Computed values

gas-phase dissociation Hf(NMe2)3(OSiH3)⁺ → Hf(NMe2)3 + SiH3O⁺ (rearranged); ωB97M-V//ωB97X-D3(BJ) (remark: not checked against measurements); E_diss at 0 K 5.15 eV
the gas-phase dissociation Co(EtCp)F⁺ → Co(EtCp) + F⁺; ωB97M-V//ωB97X-D3(BJ) (remark: not checked against measurements; a ground state's spin is unsure; spin-contaminated); E_diss at 0 K 14.71 eV